* gas-phase ligand exchange Rh(acac)(cod) + Al(CH3)2Cl → Rh(cod)Cl + Al(acac)(CH3)2, acac: acetylacetonate, cod: 1,5-cyclooctadiene: ωB97X-D3(BJ) Rh-O distance (reacting bond in the first reactant) 2.05 Å, Rh-O Mayer bond order (reacting bond in the first reactant) 0.70, Hirshfeld charge on the Rh in the first reactant 0.34 e, Al-Cl distance (reacting bond in the second reactant) 2.11 Å, Al-Cl Mayer bond order (reacting bond in the second reactant) 1.14, Hirshfeld charge on the Al in the second reactant 0.58 e